According to r²SCAN+rVV10//rev-vdW-DF2, the loss of one H atom from adsorbed H2O2 to the Rh(111) surface, leaving OOH* and H*, at a PF3 precoverage of 3.0 per nm² (slab cell with a surface area of 1.01 nm²) (remark: the same calculation in rev-vdW-DF2 missed its lab check on clean surfaces' barriers; only an estimate, as no saddle converged; the slab's lower magnetic state isn't used; further bonds break past the saddle) has an activation barrier from the adsorbed reactant of 0.44 eV.
According to RPBE//rev-vdW-DF2, the loss of one H atom from adsorbed CH3CH(CH3)OH to the Ir(111) surface, leaving CH3CH(CH2)OH* and H*, at a chlorine precoverage of 7.8 atoms per nm² (slab cell with a surface area of 1.03 nm²) (remark: the layer rearranges into a higher form than its reference, and a lower one may exist; the search may have missed a lower arrangement of the layer; the reactant is unbound in this method, so this means little) has an activation barrier from the adsorbed reactant of 1.44 eV.